First-principles data

Formula & Space group & Method & Shear modulus [GPa] & Young's modulus [GPa] & Poisson ratio & Density [g/cm³] & Hydrostatic bulk modulus [GPa] & Universal anisotropy index \\
\hline
PtSi$_{2}$ & C2/m, monoclinic & r2SCAN & 56.9 & 153 & 0.34 & 8.87 & 160 & 1.8 \\